DFT results

SevenNet-0 (machine-learned potential) predicts that LaPdCdCu [F-43m] has a second-order elastic constant C$_{11}$ of 95.46 GPa, a second-order elastic constant C$_{12}$ of 68.31 GPa and a second-order elastic constant C$_{44}$ of -20.02 GPa.
PBE+D3(BJ) gives PbTiN$_2$ [P3m1] (remark: doubtful: the cell is unstable against strain in DFT) a second-order elastic constant C$_{11}$ of 181.5 GPa, a second-order elastic constant C$_{12}$ of 87.69 GPa, a second-order elastic constant C$_{13}$ of 10.63 GPa, a second-order elastic constant C$_{33}$ of 49.04 GPa and a second-order elastic constant C$_{44}$ of -13.87 GPa.
SevenNet-0 (machine-learned potential) gives Hf$_2$ZrTiS$_8$ [I$\bar{4}$2m] a second-order elastic constant C$_{11}$ of 171.0 GPa, a second-order elastic constant C$_{12}$ of 87.65 GPa, a second-order elastic constant C$_{13}$ of 72.83 GPa, a second-order elastic constant C$_{33}$ of 141.3 GPa and a second-order elastic constant C$_{44}$ of 9.03 GPa.
SevenNet-0 (machine-learned potential) predicts that HfO2 [P42/nmc] has a second-order elastic constant C$_{11}$ of 348.3 GPa, a second-order elastic constant C$_{12}$ of 223.9 GPa, a second-order elastic constant C$_{13}$ of 49.13 GPa, a second-order elastic constant C$_{33}$ of 217.8 GPa and a second-order elastic constant C$_{44}$ of -4.47 GPa.
PET-OMat-S (machine-learned potential) gives W$_2$PtSi$_5$ [P4/mmm] a second-order elastic constant C$_{11}$ of 103.9 GPa, a second-order elastic constant C$_{12}$ of 267.7 GPa, a second-order elastic constant C$_{13}$ of 147.2 GPa, a second-order elastic constant C$_{33}$ of 225.4 GPa and a second-order elastic constant C$_{44}$ of 25.75 GPa.
PBEsol predicts that WNi [R$\bar{3}$m] (remark: doubtful: the cell is unstable against strain in DFT) has a second-order elastic constant C$_{11}$ of 313.1 GPa, a second-order elastic constant C$_{12}$ of 361.2 GPa, a second-order elastic constant C$_{13}$ of 142.5 GPa, a second-order elastic constant C$_{33}$ of 476.4 GPa and a second-order elastic constant C$_{44}$ of 84.69 GPa.
PET-MAD-S 1.6 (machine-learned potential) gives Pb$_2$HgS$_2$Se [P3m1] a second-order elastic constant C$_{11}$ of 53.82 GPa, a second-order elastic constant C$_{12}$ of 74.00 GPa, a second-order elastic constant C$_{13}$ of 43.79 GPa, a second-order elastic constant C$_{33}$ of 81.21 GPa and a second-order elastic constant C$_{44}$ of -20.06 GPa.
PET-OMAD-S (machine-learned potential) gives indium(III) antimonide (InSb) [R$\bar{3}$m] (2 GPa) a second-order elastic constant C$_{11}$ of 75.59 GPa, a second-order elastic constant C$_{12}$ of 55.67 GPa, a second-order elastic constant C$_{13}$ of 46.81 GPa, a second-order elastic constant C$_{33}$ of 77.53 GPa and a second-order elastic constant C$_{44}$ of 3.56 GPa.